{"formula": "a-SiO2 with an OH site density of 4.1 sites/nm²", "case": "reaction O-H* + MoO2Cl2 → O-MoO2Cl* + HCl at a full inhibitor layer of tris(dimethylamino)(methyl)silane (bound by SiMe(NMe2)3 + H* → SiC5H15N2* + C2H7N; 1.4 per nm²), less one molecule per cell,, 1.45 nm² of surface per supercell", "xc": "r2SCAN+rVV10", "remark": "one patch of a glass that a learned potential made; the slab has a lower form", "Bader atomic charge of the O atom taking part in the reaction, at the transition state [e]": -1.45, "Bader atomic charge of the H atom taking part in the reaction, at the transition state [e]": 0.52, "Bader atomic charge of the Mo atom taking part in the reaction, at the transition state [e]": 2.60, "Bader atomic charge of the Cl atom taking part in the reaction, at the transition state [e]": -0.63}